[WC] tetragonal scheelite VBiO₄ (space group I4₁/a, No. 88), Zn incorporated on the Bi sublattice (Zn_Bi), substituted fraction x = 1/4 (remark: doubtful: it includes the strain energy of another functional's geometry): energy of substitution = 2.42 eV
[r²SCAN] Mo₂Ti₄Ge₅ (space group C2/c, No. 15), As incorporated on the Ge sublattice (As_Ge) (next to 2 Ge, 4 Mo and 5 Ti), substituted fraction x = 1/20: energy of substitution = -0.04 eV
[r²SCAN+SOC] TiV2MoN4 (space group P3m1), W substituting for Mo, 1 in 4 (remark: doubtful: it includes the strain energy of another functional's geometry): energy of substitution = 0.18 eV
[N12] Sr8MgIn2 (space group Immm), Sn substituting for In, 1 in 6 (remark: doubtful: it includes the strain energy of another functional's geometry): energy of substitution = -0.58 eV
[PBEsol] B-type Sc2O3 (space group C2/m), P substituting for O (site 3 of 5), 1 in 27: energy of substitution = 7.77 eV
[r²SCAN] HgCd₂SeTe₂ (space group C2, No. 5), As incorporated on the Te sublattice (As_Te), substituted fraction x = 1/8: energy of substitution = 1.30 eV
[PBEsol] lakargiite (ZrCaO₃), Sr incorporated on the Zr sublattice (Sr_Zr), substituted fraction x = 1/8: energy of substitution = 8.17 eV
[TM] NaKC₂ (space group Pnma, No. 62), Cs incorporated on the K sublattice (Cs_K), substituted fraction x = 1/8 (remark: doubtful: it includes the strain energy of another functional's geometry): energy of substitution = 0.31 eV
[HSE06] ZnCd₂MgTe₄ (space group Pm, No. 6), Ag incorporated on the Zn sublattice (Ag_Zn), substituted fraction x = 1/4: energy of substitution = 1.58 eV
[MACE-MPA-0 (machine-learned potential)] SnSb₂Te₄ (space group R-3m, No. 166), Pt incorporated on the Sn sublattice (Pt_Sn), substituted fraction x = 1/4 (remark: doubtful: it includes the strain energy of another functional's geometry): energy of substitution = 0.62 eV
[PBEsol] MnP-type PdSi (space group Pnma, No. 62), As incorporated on the Pd sublattice (As_Pd), substituted fraction x = 1/16: energy of substitution = 3.12 eV
[HSE06] CaBa₂B₂S₆ (space group C2/m, No. 12), Se incorporated on the S sublattice (Se_S) (site 1 of 2), substituted fraction x = 1/18 (remark: doubtful: it includes the strain energy of another functional's geometry): energy of substitution = 0.40 eV
[optB88-vdW] Ta₃Si₅C₈ (space group Pm, No. 6), Ga incorporated on the Si sublattice (Ga_Si) (site 4 of 5), substituted fraction x = 1/10 (remark: doubtful: it includes the strain energy of another functional's geometry): energy of substitution = 0.31 eV
[PBEsol] tetragonal TiMg₂O₄, Zr incorporated on the Ti sublattice (Zr_Ti), substituted fraction x = 1/4: energy of substitution = -0.43 eV
[r²SCAN+D3(BJ)] Cu2ZnGeS2Te2 (space group Fmm2), Bi substituting for Ge, 1 in 4: energy of substitution = 0.50 eV
[r²SCAN] Pb4Cd2SnTe7 (space group Cm), Ag substituting for Pb (site 2 of 4), 1 in 12: energy of substitution = 1.24 eV
[HSE06] W₂GeSi₃ (space group P2₁/m, No. 11), As incorporated on the Ge sublattice (As_Ge), substituted fraction x = 1/4 (remark: doubtful: it includes the strain energy of another functional's geometry): energy of substitution = 0.58 eV
[AM05] Al₄Ca (space group I4/mmm, No. 139), Sc incorporated on the Ca sublattice (Sc_Ca), substituted fraction x = 1/9 (remark: doubtful: it includes the strain energy of another functional's geometry): energy of substitution = 0.73 eV
[HSE06] CuKRbAs (space group P2₁/m, No. 11), Ba incorporated on the Rb sublattice (Ba_Rb), substituted fraction x = 1/8: energy of substitution = 0.26 eV
[PBEsol] CuBC₄N₄ (space group P-43m, No. 215), Ru incorporated on the Cu sublattice (Ru_Cu), substituted fraction x = 1/4: energy of substitution = 2.86 eV
[PBEsol] B-Ta₂O₅, Se incorporated on the Ta sublattice (Se_Ta), substituted fraction x = 1/12: energy of substitution = 9.07 eV
[OFR2] BiCaBa₂O₆ (space group R-3, No. 148), Cd incorporated on the Ca sublattice (Cd_Ca), substituted fraction x = 1/4 (remark: doubtful: it includes the strain energy of another functional's geometry): energy of substitution = 3.98 eV
[PET-OMat-S (machine-learned potential)] ZnCrTi₂ (space group P4/mmm, No. 123), Mo incorporated on the Ti sublattice (Mo_Ti), substituted fraction x = 1/16: energy of substitution = 0.34 eV
[HSE06] Cu3Al (space group Pmmn), bismuth dopant on an aluminum site, 1 out of 8: energy of substitution = 1.70 eV